| formula | space group | system | method | remark | result |
|---|---|---|---|---|---|
| β-trisilicon tetranitride | - | Au on the Si site (Au_Si), Q = +1, S = 1, ~C1 | HSE | - | total net spin on gold atoms 0.33 electrons; total net spin on nitrogen atoms 1.63 electrons; total net spin on silicon atoms 0.04 electrons |
| a 5-layer stack of WSe2 in AbA CaC AbA CaC AcA stacking | - | sites lettered from the bottom, anions in capitals | DFT-LDA | not checked against measurements | electrostatic potential offset of layer 2 relative to layer 1 (averaged over each layer's atoms, layers labelled from the bottom) 75.9 mV; electrostatic potential offset of layer 3 relative to layer 2 (averaged over each layer's atoms, layers labelled from the bottom) -60.9 mV; electrostatic potential offset of layer 4 relative to layer 3 (averaged over each layer's atoms, layers labelled from the bottom) 61.8 mV; electrostatic potential offset of layer 5 relative to layer 4 (averaged over each layer's atoms, layers labelled from the bottom) -12.1 mV |
| the gas-phase dissociation GeHBr2⁻ → GeBr2⁻ + H | - | - | ωB97M-V//ωB97X-D3(BJ) | not checked against measurements | dissociation energy at 0 K 2.85 eV |
| SiO₂ (amorphous, surface OH: 4.1 nm⁻²) | - | band of the twist of CH2 bonded to C and Si (mixed with the rock of CH3 bonded to C; the lower in wavenumber of 2 such; one mode per cell) at the reacting site after the step O-H* + Si(nPr)(OMe)3 → O-Si(nPr)(OMe)2* + MeOH, lateral cell size 1.5 nm² | GGA-PBEsol | such values missed their lab check in r2SCAN+rVV10; one small patch, and a learned potential made the glass; the product may have lower forms | harm. freq. 973 cm⁻¹ |
| m-zirconium(IV) oxide | - | Mg on the Zr site (Mg_Zr), net charge -2 per defect, number density 1 x 10^20/cm^3, scattering by free charge carriers excluded | HSE06 (partly with r²SCAN force constants) + T-matrix and Boltzmann transport | the same calculation in r2SCAN missed its lab check on dopants that give free carriers; the defect's scattering is probably a little low; the host's anharmonic force constants fit less well than usual | average defect scattering rate of 1.5 THz phonons from the force-constant difference alone 4.4 ns⁻¹; average defect scattering rate of 2 THz phonons from the force-constant difference alone 21 ns⁻¹; average defect scattering rate of 3 THz phonons from the force-constant difference alone 120 ns⁻¹; average defect scattering rate of 4 THz phonons from the force-constant difference alone 120 ns⁻¹; average defect scattering rate of 6 THz phonons from the force-constant difference alone 110 ns⁻¹; average defect scattering rate of 8 THz phonons from the force-constant difference alone 130 ns⁻¹ |
| wurtzite AlN carrying Mg on the cation sublattice at 4.17% site occupancy and O on the anion sublattice at 4.17% site occupancy | - | zero stress, one Al₄₆Mg₂N₄₆O₂ special quasirandom structure (SQS) | DFT-LDA | - | static dielectric constant perpendicular to c at fixed strain 8.01; static dielectric constant along c at fixed strain 9.59 |
| elemental silicon-I | - | C interstitial paired with the O interstitial (Cᵢ–Oᵢ), total spin moment of 1 μB in the +1 charge state and 0 μB in the 0 charge state | HISS + one-dimensional multiphonon theory with HSE06 coupling | other routes probably dominate; such values missed their lab check badly, and real capture can be far faster | direct multiphonon electron capture cross-section at 300 K, charge state +1 2.4e-21 cm²; direct multiphonon-emission cross section for valence-band hole capture at 300 K, q = 0 2.9e-18 cm² |
| the gas-phase dissociation Mo(NtBu)(NMe2)⁻ → Mo(NtBu)⁻ + NMe2 | - | - | ωB97M-V//ωB97X-D3(BJ) | not checked against measurements | dissociation energy at 0 K 3.53 eV |
| AlN(101̄0) surface with each top-layer Al capped by one NH₂ and each top-layer N by one H | - | band of the antisymmetric C-H stretch of CH3 bonded to N (the higher in wavenumber of 2 such; 2 modes per cell) at the reacting site after the step N-H* + Hf(NEtMe)4 → N-Hf(NEtMe)3* + HNEtMe, lateral cell size 0.9 nm² | GGA-PBEsol | the product may have lower forms | average interatomic distance in the bonds that stretch 1.105 Å |
| elementary step *IrCl(CO)₃ + *AlH₂ → *Ir(CO)₃ + *AlH₂Cl on the Ir(111) surface | - | - | rev-vdW-DF2 | this method missed its lab check; a bond is so stretched that an adsorbate may be little more than its pieces | activation energy Ea (reference: reactants adsorbed separately) 0.29 eV |
| alpha-Al2O3 | R-3c | interstitial Pt, charge 0 | r²SCAN | - | Bader effective charge of an individual Al atom at a distance of 3.4 Å from the defect center 2.51 e; Bader effective charge of an individual O atom at a distance of 3.6 Å from the defect center -1.67 e; Bader effective charge of an individual Al atom at a distance of 4.4 Å from the defect center 2.50 e; Bader effective charge of an individual Al atom at a distance of 4.6 Å from the defect center 2.50 e |
| gas-phase dissociative electron attachment e⁻ + Mo(tBu)F5 → Mo(tBu)F4 + F⁻ | - | - | r²SCAN-D4//ωB97X-D3(BJ) | not checked against measurements | Eth (thermochemical, 0 K) 0.47 eV |
| monoclinic HfO2(001) on amorphous SiO2 | - | Hf atom (bonded to 5 O at 2.05 to 2.23 Å and 1 Si at 2.75 Å; 2.0 Å from the defect's centre; 1.2 Å into the monoclinic HfO2 from the interface) at an O vacancy (charge -1; spin moment 1 μB; 0.5 Å into the monoclinic HfO2 from the interface) in a stack | PBEsol ΔSCF on HSE06 geometries | atoms' shifts narrowly missed their lab check; one small model of the interface; the frozen core made Hf's shifts 21% too large in test molecules | initial-state part of the defect-induced Hf 4f BE shift (same atom, with vs. without the defect) -1.03 eV; final-state contribution to the Hf 4f core-level shift relative to the same atom without the defect -0.64 eV |
| fcc Ir(111) substrate with a thin melt-and-quench Al₂O₃ coating | - | layer loading 49 atoms per square nanometre, mean of 2 model structures, 102 Å² cell in plane | r²SCAN | not checked against measurements; a learned potential made the layer | k∥-conserving fraction of electron reflection 0.44; interband share of electron reflection 0.50 |
| rock-salt magnesium monoxide | - | Ag interstitial (Agᵢ), chemical potentials referenced to the elemental phases | rev-vdW-DF2 with HSE06 band edges | a lower state may be missing; not checked against measurements | defect formation energy at mid-gap 9.94 eV; favored charge state for the Fermi level at the gap center 1 e |
| amorphous InGaZnO₄ with a low mass density of 5.53 g cm⁻³ | - | O atom (bonded to 3 In; to 3 In and 1 Ga without the defect; 2.94 Å from the defect) at an O vacancy (charge +2; the missing O was bonded to 2 In and 1 Ga; nearest metals In at 2.5 Å, Ga at 3.0 Å, In at 3.0 Å, Zn at 3.1 Å and In at 3.3 Å) | r²SCAN | such values missed their lab check; a learned potential made the glass | ¹⁷O quadrupolar coupling constant C_Q -3.93 MHz; quadrupolar asymmetry parameter ηQ 0.83 |
| t-phase Hf₀.₅Zr₀.₅O₂ (P42/nmc) with 6.25% Sc (cation-site basis) and 1.56% compensating O vacancies (O-site basis) | - | polar-phase (111) in-plane lattice, ε∥ = -2%, this phase in its lowest-energy epitaxial orientation, single quasirandom Hf₁₅Zr₁₅Sc₂O₆₃ supercell | r²SCAN | the same calculation in r2SCAN+rVV10 missed its lab check; the tetragonal cell is distorted, and is tetragonal only on average | energy above the polar Pca2_1 film 13.0 meV per formula unit |
| amorphous Si₂N₂O surface terminated with 1.7 NH₂, 3.4 OH and 3.4 NH groups per nm² | - | reaction O-H* + Ru(tmm)(CO)3 → O-Ru(CO)3(tmm·H)* (Ru(tmm)(CO)3 = tricarbonyl(trimethylenemethane)ruthenium), lateral cell area: 1.18 nm² | ωB97M-V//r²SCAN+rVV10 | r2SCAN+rVV10 missed its lab check on barriers; its edge-sharing tetrahedra may be unusually reactive; one patch of a glass that a learned potential made; the slab has a lower form | energy barrier with respect to the adsorbed state 1.25 eV; apparent activation energy relative to the separated reactants 0.48 eV |
| the gas-phase reaction Cu(iPrCp) → Cu + iPrCp | - | - | a collision-limit estimate on PBE0-D3(BJ) | not checked against measurements | common logarithm of an upper bound on the high-pressure-limit rate constant in s⁻¹ at 200 °C -4.9; common logarithm of an upper bound on the high-pressure-limit rate constant in s⁻¹ at 300 °C -1.1; common logarithm of an upper bound on the high-pressure-limit rate constant in s⁻¹ at 400 °C 1.6 |
| amorphous Ta₂N with one Ta atom replaced by B | - | sample mean, one value per site | r²SCAN | a learned potential made the glass | atoms-in-molecules (AIM) charge on B 0.36 e; atoms-in-molecules (AIM) volume of B 8.3 Å3; magnetic moment of the boron atom, m(B) 0.0 μ_B; nearest-neighbor distance of B 1.48 Å |
| Sr/Hf co-substituted wurtzite AlN with cation-site fractions of 25% Sr and 25% Hf | - | zero pressure, one Al₂₄Sr₁₂Hf₁₂N₄₈ SQS, single-domain state | GGA-PBEsol | not checked against measurements | elastic constant C11 197 GPa; elastic constant C12 108 GPa; elastic constant C13 102 GPa; elastic constant C33 142 GPa; elastic constant C44 61 GPa |
| surface reaction SiH₃Cl* → SiH₂Cl* + H* on the Ni-terminated δ-Ni₂Si(100) surface (axes b < a < c) | - | - | r²SCAN+rVV10//rev-vdW-DF2 | the same calculation in rev-vdW-DF2 missed its lab check; it probably has a faster way to split | ETS − EIS, with the adsorbed reactant as initial state 0.04 eV; transition-state energy referenced to the vapor-phase reactant -2.08 eV |
| bare TiN(100) | - | reaction Ru(EtCp)2 → C14H17Ru* + H* (by C-H scission, on the surface's metal atoms; Ru(EtCp)2 = bis(ethylcyclopentadienyl)ruthenium) at a full inhibitor layer of dichlorodimethylsilane (bound by SiMe2Cl2 → SiC2H6Cl* + Cl*; 1.7 per nm²), less one molecule per cell,, 1.78 nm² cell, gas at 10 Pa | transition-state theory on r²SCAN+rVV10 | not checked against measurements; from a constrained structure, not a true saddle; its electronic state is in doubt; other bonds change too; with estimated vibrations | kB T² d ln k/dT for the reaction from the adsorbed state at 250 °C 0.94 eV; log10 of the attempt frequency for reaction from the adsorbed state in s⁻¹ at 250 °C 13.5; log10 of the rate constant from the adsorbed state in s⁻¹ at 250 °C 4.4; log10(k_rev/s⁻¹) at 250 °C 13.0; log10 of the probability of reaction per gas-surface collision at 250 °C -1.7 |
| F-substituted β-Ga₂O₃ (C2/m, F on O sites, F/(F+O) = 2.78 at.%, 1.6×10²¹ cm⁻³) | - | dopants: neutral and periodic, site neighbors: 3 Ga (1 tetrahedral), lattice: undoped r2SCAN, site symmetry: m, SOC: off | TASK on r²SCAN geometries | the same calculation in HSE06 missed its lab check; another form is close in energy, and other methods may prefer it | calculated doping-induced band gap change between the host-like band edges -0.117 eV |
| monoclinic (P21/c) ZrO2 with Ga on 3.12% of the cation sites and Nb on 3.12% of the cation sites | - | stress-free, one quasi-random Zr30GaNbO64 cell | DFT-LDA | not checked against measurements | shortest pseudocubic lattice parameter 5.072 Å; intermediate axis length of the pseudocubic unit cell 5.161 Å; pseudocubic long-axis length 5.239 Å |
| Cu(111) with one top-layer Cu atom replaced by Si | - | - | r²SCAN+rVV10 on rescaled rev-vdW-DF2 geometries | the same calculation in rev-vdW-DF2 missed its lab check on pure metals | substitution energy of Si for Cu relative to bulk Si and bulk Cu -0.73 eV; seg. energy (ref. like site at depth 4.1 Å, negative favors this site) -0.41 eV |
| GeH₄ on the hydroxylated (001) facet of anatase-phase TiO₂ carrying 4.7 terminal OH groups per nm² | - | molecularly adsorbed at 0.78 per nm² | r²SCAN+rVV10 | the real surface's reconstruction is left out | deformation energy of the surface 0.00 eV; adsorbate deformation energy 0.00 eV; interaction energy of adsorbate and substrate frozen in their adsorbed geometries -0.26 eV; Ec^nl contribution to E_ads -0.15 eV; ΔE_ZPE on adsorption 0.03 eV; maximum harmonic frequency of the adsorbate 2176 cm⁻¹ |
| aqueous cleavage of the Si-Si bond of Si(OSiH3)(SiH3)(OH)-SiH3 (a cluster model of silicon with oxygen) by F⁻ | - | explicit solvation by 3 further H2O, 1 mol dm⁻³ etchant, by an associative mechanism | ωB97M-V/SMD//B3LYP-D4 | this method missed its lab check; the change with temperature is unreliable | maximum Gibbs energy rise from the reactants or any minimum to a later transition state at 80 °C 60.0 kJ mol⁻¹; log10(k_Eyring/s⁻¹) per bond at 80 °C with 1 mol/L etchant 4.0 |
| water-induced Si–Si bond scission in the SiH₂(OH)-Si(OH)₃ cluster model of silicon in aqueous solution | - | model with 3 extra explicit waters, reacting associatively in pure water | ωB97M-V/C-PCM//B3LYP-D4 | this method missed its lab check | ΔG(separated reactants → reactant complex) at 25 °C 2.4 kJ mol⁻¹; ΔG at 25 °C from the separated reactants to the first transition state (Si–O bond formation with hydrogen transfer) 98.3 kJ mol⁻¹; ΔG(INT1, adduct) at 25 °C relative to separated reactants 97.3 kJ mol⁻¹; ΔG(TS2, Si–Si cleavage) vs. separated reactants at 25 °C 115.9 kJ mol⁻¹; Gibbs free energy change at 25 °C from the separated reactants to the second intermediate, with the bond broken and a new group bonded to the central atom 67.8 kJ mol⁻¹; TS3 Gibbs energy vs. free reactants (3 H transfers, 25 °C) 85.1 kJ mol⁻¹ |
| fragmentation of surface-bound CH₂CH into surface-bound CH₂ and CH on the silicon-terminated (101̄1) face of MoSi₂ in its hexagonal form | - | - | RPBE//rev-vdW-DF2 | not checked against measurements | reaction energy relative to isolated adsorbed species, without coadsorbate interactions -0.22 eV |
| NbIr | P4/mmm | r2SCAN structure | LAK + Boltzmann transport with a constant mean free path | not checked against measurements; the lattice has imaginary phonons at 295 K in one or more functionals | orbital MR (B ⊥ I, Bλ = 100 T nm, three-axis average) 0.41 %; orbital MR (B ⊥ I, Bλ = 1000 T nm, three-axis average) 12 %; orbital magnetoresistance with field parallel to current (average of three axes, B times mean free path = 100 T nm) 0.15 %; orbital magnetoresistance with field parallel to current (average of three axes, B times mean free path = 1000 T nm) 5.7 % |
| ordered Hf₀.₅Zr₀.₅O₂ | Pc | Al on the Zr site paired with an O vacancy defect (Al_Zr–Vac_O), polar orthorhombic phase, Hf and Zr in alternate (001) planes, charge +2, spin 1/2, on the O site with 2 Hf and 2 Zr at a mean 2.19 Å, about C1 symmetry, nucleus: Hf with 6 O at 2.00 to 2.21 Å, 3.26 Å from the atom with the most spin | HSE | the isotropic part lacks core polarization | hafnium-177 hyperfine interaction tensor eigenvalue closest to zero -3.89 MHz; intermediate-magnitude principal value of the ¹⁷⁷Hf hyperfine tensor -4.02 MHz; principal component of A(¹⁷⁷Hf) with the largest absolute value -4.57 MHz |